Calculated properties

Within PBEsol, BaAg2Zn2 (100) in I4/mmm (9.4 Å film) is found to have a surface energy σ of 0.73 J m⁻². The (11-20) surface of PdAuNiSn2 in P3m1 (8.7 Å film) was studied in vdW-DF3-opt1 (remark: doubtful: it includes the strain energy of another functional's geometry), where its surface energy σ equals 1.01 J m⁻². The (100) surface of Zn4STe3 in I-42m (14.7 Å film) was studied in PET-MAD-S 1.6 (machine-learned potential), where its surface energy σ equals 0.75 J m⁻². Within HSE06, Sc5ZrN6 (010) in C2/m (4.8 Å film) (remark: doubtful: it includes the strain energy of another functional's geometry) is found to have a surface energy σ of 3.19 J m⁻².